Simulation summary

a single Ga adatom on Fe(100)
functional: transition-state theory on r²SCAN+rVV10 with RPBE's prefactor
remark: this method missed its lab check on barriers; the prefactor is assumed, and may be tenfold off
adatom-surface atom exchange rate per path at 25 °C: 1.3e-05 s⁻¹
adatom-surface atom exchange rate per path at 100 °C: 0.045 s⁻¹
adatom-surface atom exchange rate per path at 250 °C: 460 s⁻¹
adatom-surface atom exchange rate per path at 400 °C: 77000 s⁻¹

a single Mn adatom on Cu(100) under 3% of biaxial tension
functional: transition-state theory on RPBE with r²SCAN+rVV10's prefactor
remark: not checked against measurements; the prefactor is assumed, and may be tenfold off
adatom-surface atom exchange rate per path at 25 °C: 63000 s⁻¹
adatom-surface atom exchange rate per path at 100 °C: 2.3e+06 s⁻¹
adatom-surface atom exchange rate per path at 250 °C: 1.4e+08 s⁻¹
adatom-surface atom exchange rate per path at 400 °C: 1.3e+09 s⁻¹